First-principles data

With ωB97X-D3(BJ), we obtain for the gas-phase protolysis Al(CH3CH(CH3)O)(CH3)2 + HCl → Al(CH3)2Cl + CH3CH(CH3)OH a reaction entropy at 298 K and 1 bar of 20.0 J/(mol K) and a zero-point contribution to the reaction enthalpy of 11.0 kJ/mol. Calculations on GaLaMg in P$\bar{6}$2m, no. 189 (r2SCAN lattice parameters and atomic positions) with LAK + Boltzmann transport with a constant relaxation time (remark: the same calculation in r2SCAN missed its lab check on Hall coefficients for a constant mean free path; so anisotropic that a polycrystal's value can lie far from the mean) yield an ordinary weak-field Hall coefficient at 295 K (negative if electron-like) (field along a) of -119 ×10⁻¹⁰ m³/C, an ordinary weak-field Hall coefficient at 295 K (negative if electron-like) (field along c) of 201 ×10⁻¹⁰ m³/C and an ordinary weak-field Hall coefficient at 295 K (negative if electron-like) (averaged over directions) of -12.7 ×10⁻¹⁰ m³/C. Calculations on a Co interstitial defect (Co$_\text{i}$) in 4H-silicon carbide in P6$_3$mc, no. 186 with r²SCAN with HSE06 band edges (remark: a lower state may be missing; less sure for a partly filled d or f shell; the host's gap may be too narrow) yield a transition level above valence band (+2/+1) of 0.33 eV and a transition level below conduction band (+2/+1) of 2.81 eV. With CCSD(T)//ωB97X-D3(BJ), we obtain for the polar dissociation of an isolated SiF$_2$ClI molecule to SiFClI⁺ and F⁻ by electron impact (remark: not checked against measurements) a thermochemical threshold energy at 0 K of 11.09 eV. Calculations on a free-standing 1.37 nm thick (100) film of ZrN in Fm-3m (6 atomic layers) with PBEsol + non-self-consistent spin-orbit coupling on rescaled r²SCAN geometries yield a density of states at the Fermi level of 0.270 states/(eV atom). With RPBE, we obtain for InP in F-43m (in tension along [110], other stresses relaxed) (remark: the same calculation in r2SCAN missed its lab check) an ideal tensile strength (first peak of the true stress) of 9.95 GPa. Calculations on CO$_2$* decomposition into CO* and O* on molybdenum (110) precovered with 7.1 CO nm⁻² (periodic surface cell of 1.12 square nanometres) with optB88-vdW//rev-vdW-DF2 (remark: not checked against measurements) yield a reaction energy (each species adsorbed separately) of -1.55 eV. With r²SCAN, we obtain for a B interstitial defect (B$_\text{i}$) in nickel monoaluminide in Pm$\bar{3}$m, no. 221 (p(B$_2$H$_6$) = p(H$_2$) = 1 bar, assuming no compound formation) (remark: not checked against measurements) a log10 of the solubility in B atoms per host atom (100 °C) of -33.6, a log10 of the solubility in B atoms per host atom (400 °C) of -16.3 and a log10 of the solubility in B atoms per host atom (800 °C) of -8.2. With PBE0-D3(BJ)//ωB97X-D3(BJ), we obtain for dissociative electron attachment to gas-phase NbF$_4$Cl yielding Cl⁻ and NbF$_4$ (remark: not checked against measurements) a thermochemical threshold energy at 0 K of 0.07 eV. With r²SCAN+rVV10 with HSE06 band edges, we obtain for a H interstitial defect (H$_\text{i}$) in CdI2-type hafnium disulfide a transition level above valence band (+1/-1) of 1.60 eV and a transition level below conduction band (+1/-1) of 0.26 eV. With PBE0-D3(BJ), we obtain for gaseous AlMe2(NHMe) a Al-C distance (centre to ligand) of 1.955 Å, a Al-N distance (centre to ligand) of 1.776 Å, an intrinsic atomic orbital charge on the central Al of 1.16 e and a Bader charge on the central Al of 2.33 e. Calculations on SiGe (F-43m) with a substitutional gallium concentration of 1.5×10²¹ cm⁻³ (6.25% of the silicon sublattice) (ordered alloy, neutral dopants in a periodic supercell, undoped r2SCAN lattice parameters, without SOC) with TASK on r²SCAN geometries (remark: not checked against measurements) yield a band velocity relative to the undoped band's (corrected for the array's band folding, at the Fermi surface) of 1, a spectral weight kept by the unfolded band (at the Fermi surface) of 83 %, a share of the band on Ga (at the Fermi surface) of 7.3 % and a share of the band on the replaced atom before doping (at the Fermi surface) of 2.5 %.